Calculated properties

r2SCAN+rVV10 predicts that the etch step (*Ge)(*GeH)2GeH + Cl2(g) → (*Ge)(*GeH)GeHCl + *GeHCl (Cl2 breaking the Ge-Ge chain bond) on H/Ge(110) at a coverage of one H on every top-layer Ge atom (computational cell spanning 1.36 nm² in the surface plane) has a new germanium–chlorine bond length in the product, shorter of two of 2.19 Å and a new Ge–Cl bond length in the final state, longer of the two of 2.19 Å.